DFT results

At the SOGGA11 level, AlVO4 (C2/m) shows a ΔE_f of -2.29 eV atom⁻¹. According to DFT-HSE06, InLaSe2 (Pmn2_1) has a ΔE_f of -1.52 eV atom⁻¹. At the DFT-PBEsol level, LaO8V2Y (I-4m2) shows a ΔE_f of -3.11 eV atom⁻¹. At the r2SCAN+SOC level, AgTlGeCl6 (P312) shows a ΔE_f of -0.90 eV atom⁻¹. At the DFT-HSE06 level, In3Ga3As2Bi4 (Pmm2) (remark: doubtful: it includes the strain energy of another functional's geometry) shows a ΔE_f of -0.12 eV atom⁻¹. At the DFT-PBEsol level, MgZnSe2 (R3m) shows a ΔE_f of -0.92 eV atom⁻¹. At the DFT-HSE06 level, Hg4SSe2Te (Cmmm) shows a ΔE_f of -0.05 eV atom⁻¹. According to DFT-HSE06, Ti3C (Cmmm) has a ΔE_f of -0.50 eV atom⁻¹. According to DFT-PBEsol, MgGa2O4 (Cmcm) has a ΔE_f of -2.12 eV atom⁻¹. At the DFT (LDA) level, GaAsS3Se (P1) shows a ΔE_f of -0.30 eV atom⁻¹. According to DFT-PBEsol, Na2O4PTl (I-42m) has a ΔE_f of -1.98 eV atom⁻¹. According to DFT-PBEsol, Cu4InLu (F-43m) has a ΔE_f of -0.30 eV atom⁻¹. According to DFT-PBEsol, Ga3LaNi (I-4m2) has a ΔE_f of -0.57 eV atom⁻¹. At the DFT-PBEsol level, CsRbBr2F2 (I4mm) shows a ΔE_f of -1.90 eV atom⁻¹. According to DFT-HSE06, KSe3Tl (Cmc2_1) has a ΔE_f of -0.58 eV atom⁻¹. According to DFT-r2SCAN, CLu2Zn (P6_3/mmc) has a ΔE_f of -0.38 eV atom⁻¹. According to DFT-HSE06, AgSbSe (Pnma) (remark: doubtful: it includes the strain energy of another functional's geometry) has a ΔE_f of -0.17 eV atom⁻¹. At the MS-B86bl level, CGaOY (P6_3mc) shows a ΔE_f of -1.32 eV atom⁻¹. According to OFR2, L12 Ni3Sn (Pm-3m) has a ΔE_f of -0.18 eV atom⁻¹. Experiment gives Ni3Sn (LT, P63/mmc) a formation enthalpy of -99.6 kJ/mol (298 K, nominal composition Ni0.74Sn0.26, tin solution calorimetry). According to DFT (LDA), MoRu2Cu (I4/mmm) has a ΔE_f of 0.15 eV atom⁻¹. At the DFT (LDA) level, Pb7SnTe8 (Fm-3m) (remark: doubtful: it includes the strain energy of another functional's geometry) shows a ΔE_f of -0.33 eV atom⁻¹. According to DFT-r2SCAN, AlTaW2 (P4_2/mmc) has a ΔE_f of -0.14 eV atom⁻¹. According to DFT-r2SCAN, In2Al2As3Sb (R3m) has a ΔE_f of -0.40 eV atom⁻¹. At the SOGGA level, N3Nb2Ti2 (C2/m) shows a ΔE_f of -1.51 eV atom⁻¹.